Computed values

Fe-Pd compound FePd8 [I4/mmm] by a learned potential → minimum ΔE_swap for one atom pair (MLIP energies and geometries, no DFT relaxation) 0.27 eV, E(lowest other ordering) − E(crystal) from an ML potential (ML-relaxed cells without DFT relaxation, smallest cells only unless clearly negative in another) 4 meV atom⁻¹
AgHg2InTe4 (silver mercury indium telluride) [I-42m], pair: Ag Hg by a learned potential → minimum ΔE_swap for one atom pair (MLIP energies and geometries, no DFT relaxation) 0.17 eV, E(lowest other ordering) − E(crystal) from an ML potential (ML-relaxed cells without DFT relaxation, smallest cells only unless clearly negative in another) 2 meV atom⁻¹
CrIr3 [Pm-3m] by a learned potential → minimum ΔE_swap for one atom pair (MLIP energies and geometries, no DFT relaxation) 0.95 eV, E(lowest other ordering) − E(crystal) from an ML potential (ML-relaxed cells without DFT relaxation, smallest cells only unless clearly negative in another) 48 meV atom⁻¹
Al2SiTe [I-42d], pair: Si Te by a learned potential → minimum ΔE_swap for one atom pair (MLIP energies and geometries, no DFT relaxation) 0.83 eV, E(lowest other ordering) − E(crystal) from an ML potential (ML-relaxed cells without DFT relaxation, smallest cells only unless clearly negative in another) 8 meV atom⁻¹